First-principles data

With r²SCAN+U+rVV10, we obtain for RbTlMoBr6 in P-31c, No. 163 a 4p orbital population per Rb atom (occupied states) of 6.0, an occupied Rb 4p band center relative to the valence band maximum of -10.05 eV, a 6s orbital population per Tl atom (occupied states) of 1.6, an occupied Tl 6s band center relative to the valence band maximum of -4.38 eV, a 6p orbital population per Tl atom (occupied states) of 1.1 and a 4d orbital population per Mo atom (occupied states) of 4.6.
With r2SCAN, we obtain for Ir5CuGa4 in P4/mmm, No. 123 a 4p orbital population per Ga atom (occupied states) of 2.2 and a barycentre of the filled part of the Ga 4p band referenced to the Fermi energy of -5.29 eV.